Computed values

[HISS] rhombohedral RhPt₃Al₄ in R3, No. 146, Va_Rh[0] defect, cell size N_atoms = 32: density of electronic states g(E) within roughly 0.4 eV on either side of the Fermi level = 0.308 states/eV per atom
[r²SCAN-L] hexagonal Mg₂CoAl₃ in P6₃/mmc, No. 194, Mg_Co[0] defect, cell size N_atoms = 36: density of electronic states g(E) within roughly 0.4 eV on either side of the Fermi level = 0.419 states/eV per atom
[PBEsol] orthorhombic ordered In₀.₈₇₅Al₀.₁₂₅P in Fmm2, No. 42, Liᵢ[0] defect, 32-atom supercell, referenced to the pure elements (remark: doubtful): formation energy E_f = -0.02 eV
[PBEsol] Co4Pt2Cu in R-3m, (11-20) surface, 3.9 Å film: density of electronic states g(E) within roughly 0.2 eV on either side of the Fermi level = 1.289 states/eV per atom, spin polarization P close to the Fermi level = -64.48 %, maximum site-projected spin moment = 1.987 μ_B
[HSE06] orthorhombic InGaSSe in Pmn2₁, No. 31, (100)-oriented surface, thickness t = 11.7 Å: calculated E_gap = 2.03 eV
[HSE06+D3(BJ)] HfSeTe in Pm, Sb substituting for Se (site 2 of 4), 1 in 8: density of electronic states g(E) within roughly 0.4 eV on either side of the Fermi level = 0.153 states/eV per atom
[PBEsol] tetragonal ruthenium monoboride (RuB) in I4₁md, No. 109, (100)-oriented surface, thickness t = 8.5 Å: surface energy per unit area = 3.50 J/m^2
[rVV10] ZnSb2Te in R3m: calculated HOMO-LUMO energy gap ΔE_HL = 0.073 eV